Calculated properties

formula, space group, method, 4s orbital population per Ge atom (occupied states), DOS-weighted average of E − E_VBM over occupied Ge 4s states [eV], 4p orbital population per Ge atom (occupied states), 4s orbital population per As atom (occupied states), DOS-weighted average of E − E_VBM over occupied As 4s states [eV], 4p orbital population per As atom (occupied states)
Ca3Ge2As4, "P21/c, monoclinic", r2SCAN, 1.3, -9.26, 2.5, 1.7, -10.21, 4.3